AgNiSi<sub>4</sub> (P4/mmm), (001) plane strained biaxially by -1% by PBEsol → lattice parameter along the a axis 3.725 Å, unit cell dimension c 6.607 Å, crystal density 5.052 g/cm^3, mean nearest-neighbour distance 2.392 Å, minimum first-shell distance around Ag 2.651 Å, maximum distance from Ag to its first-shell neighbors 2.651 Å